DFT results

Q: What does r²SCAN+rVV10 shifted to the HSE06 gap give for InSe2Ta4Te6 [Imm2, orthorhombic]?
A: The theoretical offset of the absorption onset above the band gap is 0.36 eV, the direct absorption onset at α = 10 μm⁻¹ is 1.20 eV, the optical absorption coefficient for vertical transitions at a wavelength of 589 nm is 18 per μm and the photovoltaic efficiency limit of a 0.5 μm film from direct optical transitions is 19.8 %.

Q: What does r²SCAN give for Nb3P2 [Pnma]?
A: The cell volume per atom is 15.9 Å^3/atom.